Calculated properties

Q: What does r2SCAN with semicore states give for an O atom (bonded to 1 In and 2 Ga at 1.85 to 2.30 Å) in InGaZnO4 in a low-density amorphous state at 5.24 g/cm³ (defect-free, quenched sample 8) (remark: such values missed their lab check; a learned potential made the glass)?
A: The ¹⁷O C_Q is 5.38 MHz.